Computed values

harmonic transition-state theory on rev-vdW-DF2 run on the reaction CCOH* → CCO* + H* on Ru(10-15) (remark: this method missed its lab check on barriers) finished: log10 of the forward rate constant in s⁻¹ at 200 °C = 2.9, log10 of the forward rate constant in s⁻¹ at 300 °C = 4.6, log10 of the forward rate constant in s⁻¹ at 400 °C = 5.9, log10 of the reverse rate constant in s⁻¹ at 300 °C, per site at unit coverages = 0.5
harmonic transition-state theory on r2SCAN+rVV10//rev-vdW-DF2 run on decomposition of surface-bound CH3CC to surface-bound CH2CC and hydrogen adatom on Mo(111) (remark: the same calculation in rev-vdW-DF2 missed its lab check on barriers) finished: log10 of the forward rate constant in s⁻¹ at 200 °C = 9.2, log10 of the forward rate constant in s⁻¹ at 300 °C = 9.8, log10 of the forward rate constant in s⁻¹ at 400 °C = 10.2, log10 of the reverse rate constant in s⁻¹ at 300 °C, per site at unit coverages = 5.2
harmonic transition-state theory on rev-vdW-DF2 run on *MoO2(NH)Br2 + *H → *MoO2(NH)Br + *HBr over Mo/N-terminated β-phase Mo2N(001) (remark: this method missed its lab check on barriers; close to its periodic image, so may depend on the cell's size; only an estimate, as no saddle converged) finished: log₁₀(k1/s⁻¹), forward step, per site with θ = 1 for each adsorbed reactant, T = 200 °C = -3.6, log₁₀(k1/s⁻¹), forward step, per site with θ = 1 for each adsorbed reactant, T = 300 °C = -0.5, log₁₀(k1/s⁻¹), forward step, per site with θ = 1 for each adsorbed reactant, T = 400 °C = 1.7
harmonic transition-state theory on r2SCAN+rVV10//rev-vdW-DF2 run on formation of SiI3* and Me-amd* from SiI3N(C(CH3)(NCH3))(CH3)* on the Ni-terminated (100) facet of δ-Ni2Si (indexed with b < a < c), Me-amd: N,N'-dimethylacetamidinate (remark: the same calculation in rev-vdW-DF2 missed its lab check on barriers; a lower, chelated state may have been missed; the path may rise further; only an estimate, as no saddle converged; further bonds break past the saddle) finished: log10 of the forward rate constant in s⁻¹ at 200 °C = 11.7, log10 of the forward rate constant in s⁻¹ at 300 °C = 11.8, log10 of the forward rate constant in s⁻¹ at 400 °C = 11.9
harmonic transition-state theory on r2SCAN+rVV10//rev-vdW-DF2 run on the reaction WF6* → WF5* + F* on Si-terminated tetragonal WSi2(112) (remark: the same calculation in rev-vdW-DF2 missed its lab check on barriers; the saddle is mainly another motion than the bond's breaking) finished: log10 of the forward rate constant in s⁻¹ at 200 °C = 10.7, log10 of the forward rate constant in s⁻¹ at 300 °C = 10.9, log10 of the forward rate constant in s⁻¹ at 400 °C = 11.0, log10 of the reverse rate constant in s⁻¹ at 300 °C, per site at unit coverages = 0.6, log10 of the reaction probability per gas-surface collision at 300 °C = 0.0
harmonic transition-state theory on r2SCAN+rVV10//rev-vdW-DF2 run on ε-TaN(10-11) surface reaction Ta(CH3O)2(ad) + H(ad) → Ta(CH3O)(ad) + CH3OH(ad) (N termination) (remark: the same calculation in rev-vdW-DF2 missed its lab check on barriers; the saddle is only one stage's, and another may be higher; DFT didn't follow the whole path) finished: log₁₀(k1/s⁻¹), forward step, per site with θ = 1 for each adsorbed reactant, T = 200 °C = -19.2, log₁₀(k1/s⁻¹), forward step, per site with θ = 1 for each adsorbed reactant, T = 300 °C = -13.3, log₁₀(k1/s⁻¹), forward step, per site with θ = 1 for each adsorbed reactant, T = 400 °C = -9.2, log10 of the reverse rate constant in s⁻¹ at 300 °C, per site at unit coverages = 3.2
harmonic transition-state theory on RPBE//rev-vdW-DF2 run on dissociation of adsorbed SiICH2CHCH2 into adsorbed SiCH2CHCH2 and an adsorbed I atom on Si-terminated MnP-type RhSi(011) (axes b < a < c) finished: log10 of the forward rate constant in s⁻¹ at 200 °C = 10.5, log10 of the forward rate constant in s⁻¹ at 300 °C = 10.9, log10 of the forward rate constant in s⁻¹ at 400 °C = 11.2, log10 of the reverse rate constant in s⁻¹ at 300 °C, per site at unit coverages = 8.7
harmonic transition-state theory on r2SCAN+rVV10//rev-vdW-DF2 run on breakdown of Al(CH3)3I already adsorbed on Al/Sc-terminated Al3Sc(111) into Al(CH3)2I* and CH3* (remark: the same calculation in rev-vdW-DF2 missed its lab check on barriers; an adsorbate has partly split; no saddle, as the path falls straight to the products) finished: log10 of the forward rate constant in s⁻¹ at 200 °C = 7.1, log10 of the forward rate constant in s⁻¹ at 300 °C = 7.9, log10 of the forward rate constant in s⁻¹ at 400 °C = 8.5